First-principles data

MoIr (P4/mmm), (110) surface, 5.8 Å film; GGA-PBEsol; surface energy γ 3.59 J/m2
Zn<sub>2</sub>NBr (Pna2<sub>1</sub>, No. 33), (100) surface, 9.3-Å-thick slab; HISS+SOC (remark: doubtful: it includes the strain energy of another functional's geometry); surface energy γ 0.71 J/m2